Crystal  Symmetry  System  Method  Remark  Result
ruthenium aluminide  Pm-3m  freestanding 0.63 nm thick membrane with (110) surface orientation, made, 3 atomic planes, ordered array of 7.9 H adatoms per nm² on the upper surface  r²SCAN  magnetic here, unlike the bulk, perhaps spuriously; functionals differ widely on its moments  maximum atomic magnetic moment 0.36 Bohr magnetons; lowest signed atom-resolved magnetic moment (positive along the largest moment) -0.01 Bohr magnetons; net total of the atom-resolved magnetic moments (7-atom cell) 0.48 Bohr magnetons
ruthenium  P6$_{3}$/mmc  cleavage fracture on a (0001) plane decorated with Si_Ru substitutional defects, Si areal density 3.95 nm⁻², i.e. 1 per 4 in-plane primitive cells, uncharged cell, interlayer spacing 2.13 Å at the cut  r²SCAN  -  largest magnetic moment on any atom after rigid separation by 0.65 Å 0.32 Bohr magnetons; largest magnetic moment on any atom after rigid separation by 0.9 Å 0.44 Bohr magnetons; largest magnetic moment on any atom after rigid separation by 1.4 Å 0.57 Bohr magnetons; largest magnetic moment on any atom after rigid separation by 2.2 Å 0.60 Bohr magnetons; largest local moment μ$_{max}$ in the unrelaxed, widely separated halves 0.58 Bohr magnetons
iron  Im-3m  cleavage fracture on a (110) plane decorated with Cu_Fe substitutional defects, Cu areal density 4.55 nm⁻², i.e. 1 per 4 in-plane primitive cells, uncharged cell, interlayer spacing 1.97 Å at the cut  GGA-PBEsol  -  largest magnetic moment on any atom after rigid separation by 0.25 Å 2.36 Bohr magnetons; largest magnetic moment on any atom after rigid separation by 0.45 Å 2.47 Bohr magnetons; largest magnetic moment on any atom after rigid separation by 0.55 Å 2.52 Bohr magnetons; largest magnetic moment on any atom after rigid separation by 0.65 Å 2.56 Bohr magnetons; largest magnetic moment on any atom after rigid separation by 0.9 Å 2.62 Bohr magnetons; largest magnetic moment on any atom after rigid separation by 1.4 Å 2.66 Bohr magnetons
molybdenum  Im-3m  freestanding [110]-oriented nanowire, 0.6 nm in diameter,, periodic cell containing 8 atoms  RPBE on rescaled r2SCAN geometries  functionals differ widely on its moments  maximum atomic magnetic moment 0.06 Bohr magnetons; lowest signed atom-resolved magnetic moment (positive along the largest moment) -0.05 Bohr magnetons; net total of the atom-resolved magnetic moments (8-atom cell) 0.02 Bohr magnetons
Mo3Si  Pm-3n  free-standing 0.43 nm thick (100) film, 3 atomic layers, both faces Mo/Si-terminated  PBEsol on rescaled r2SCAN geometries  -  maximum atomic magnetic moment 0.14 Bohr magnetons; lowest signed atom-resolved magnetic moment (positive along the largest moment) 0.00 Bohr magnetons; net total of the atom-resolved magnetic moments (7-atom cell) 0.56 Bohr magnetons
cobalt monosilicide  P2$_{1}$3  freestanding 1.75 nm thick membrane with (100) surface orientation, made, 32-atomic-layer slab, Co/Si termination on both sides, each cut 1.32 Å above the adjacent Co/Si layer  PBEsol on rescaled r2SCAN geometries  functionals differ widely on its moments  maximum atomic magnetic moment 0.18 Bohr magnetons; lowest signed atom-resolved magnetic moment (positive along the largest moment) -0.05 Bohr magnetons; net total of the atom-resolved magnetic moments (32-atom cell) 0.28 Bohr magnetons
cobalt  P6$_{3}$/mmc  cleavage fracture on a (0001) plane decorated with Be_Co substitutional defects, Be areal density 4.78 nm⁻², i.e. 1 per 4 in-plane primitive cells, uncharged cell, interlayer spacing 1.98 Å at the cut  GGA-PBEsol  -  largest magnetic moment on any atom after rigid separation by 0.25 Å 1.66 Bohr magnetons; largest magnetic moment on any atom after rigid separation by 0.45 Å 1.70 Bohr magnetons; largest magnetic moment on any atom after rigid separation by 0.55 Å 1.72 Bohr magnetons; largest magnetic moment on any atom after rigid separation by 0.65 Å 1.73 Bohr magnetons; largest magnetic moment on any atom after rigid separation by 0.9 Å 1.75 Bohr magnetons; largest magnetic moment on any atom after rigid separation by 1.4 Å 1.77 Bohr magnetons
Nb  Im-3m  free-standing 0.66 nm thick (100) film, 4 atomic layers  PBEsol on rescaled r2SCAN geometries  functionals differ widely on its moments  maximum atomic magnetic moment 0.20 Bohr magnetons; lowest signed atom-resolved magnetic moment (positive along the largest moment) 0.01 Bohr magnetons; net total of the atom-resolved magnetic moments (4-atom cell) 0.42 Bohr magnetons
tantalum  Im-3m  freestanding [111]-oriented nanowire, 0.49 nm in diameter,, periodic cell containing 3 atoms  r²SCAN  magnetic here, unlike the bulk, perhaps spuriously; functionals differ widely on its moments; another spin state competes  maximum atomic magnetic moment 0.24 Bohr magnetons; lowest signed atom-resolved magnetic moment (positive along the largest moment) 0.04 Bohr magnetons; net total of the atom-resolved magnetic moments (3-atom cell) 0.32 Bohr magnetons
titanium monosilicide  Pnma  freestanding [010]-oriented nanowire, 0.56 nm in diameter,, Ti$_{3}$Si$_{3}$ per period, 6 atoms in total  PBEsol on rescaled r2SCAN geometries  -  maximum atomic magnetic moment 0.75 Bohr magnetons; lowest signed atom-resolved magnetic moment (positive along the largest moment) -0.02 Bohr magnetons; net total of the atom-resolved magnetic moments (6-atom cell) 1.21 Bohr magnetons
cobalt aluminide  Pm-3m  freestanding 0.71 nm thick membrane with (100) surface orientation, made, 5 atomic layers, symmetric Al termination  r2SCAN on rescaled PBEsol geometries  -  maximum atomic magnetic moment 0.71 Bohr magnetons; lowest signed atom-resolved magnetic moment (positive along the largest moment) -0.01 Bohr magnetons; net total of the atom-resolved magnetic moments (5-atom cell) 1.41 Bohr magnetons
WC  P-6m2  free-standing 0.83 nm diameter [10-10] nanowire, 26 atoms per repeat, as W13C13  r²SCAN  magnetic here, unlike the bulk, perhaps spuriously; another spin state competes  maximum atomic magnetic moment 0.17 Bohr magnetons; lowest signed atom-resolved magnetic moment (positive along the largest moment) -0.03 Bohr magnetons; net total of the atom-resolved magnetic moments (26-atom cell) 0.40 Bohr magnetons